{"formula": "a free-standing (001) film of 6 cation layers cut from polar orthorhombic (Pca21) ZrO2", "case": "polar axis c, with 1 HCl taken up on each face per 27 Å² cell, faces named by its polarization as cut", "xc": "one-shot HSE06 on r²SCAN+rVV10 orbitals and geometries", "remark": "not checked against measurements; the film left that phase as it relaxed, and what it became depends on the search; sensitive to the arrangement of H; the k-mesh can miss a band edge", "ionization energy I at the face with positive polarization charge [eV]": 7.94, "VBM depth below the vacuum level of the negative polar face [eV]": 8.20, "electron affinity of the positive polar surface [eV]": 2.81, "EA (negative polar face) [eV]": 3.07, "calculated electronic band gap (counting any surface states) [eV]": 5.13}
{"formula": "alpha-Al2O3", "sg": "R-3c", "case": "C on O's site next to N on O's site, charge 0, spin 1/2, about C1 symmetry, nucleus: O with 3 Al at 1.79 to 1.86 Å, 2.56 Å from the atom with the most spin", "xc": "PBEsol on HSE06 geometries", "isotropic ¹⁷O hyperfine constant A_iso [MHz]": -11.1, "anisotropic ¹⁷O hyperfine coupling constant b (A∥ = a + 2b) [MHz]": -6.97, "C_Q(¹⁷O) [MHz]": 1.79, "site spin magnetisation (Voronoi-cell integration) [electrons]": 0.045}
{"formula": "NiSi", "sg": "Pnma, No. 62", "case": "vacancy-assisted sodium migration, Si sublattice, paired with V_Si, lattice parameters b < a < c", "xc": "RPBE on r²SCAN geometries", "remark": "the same calculation in r2SCAN missed its lab check", "E_a for diffusion at constant c_v [eV]": 1.33}
{"formula": "a-Si4O5N2", "case": "one CO2 molecule, static geometry at the minimum-energy site of one simulation cell, centre 2.7 Å from the closest atom of the guest-free glass, closest contact C···O = 2.74 Å", "xc": "r²SCAN+rVV10", "remark": "a learned potential made the glass; for the intact gas, which may also react with the glass", "ω_harm of the guest (highest mode, fixed host) [1/cm]": 2410, "2nd highest harmonic frequency of the guest (host atoms fixed) [1/cm]": 1350, "harmonic vibrational frequency of the guest's 3rd highest mode with the glass atoms frozen [1/cm]": 640, "4th highest harmonic frequency of the guest (host atoms fixed) [1/cm]": 630, "5th highest harmonic frequency of the guest (host atoms fixed) [1/cm]": 190, "6th highest harmonic frequency of the guest (host atoms fixed) [1/cm]": 180}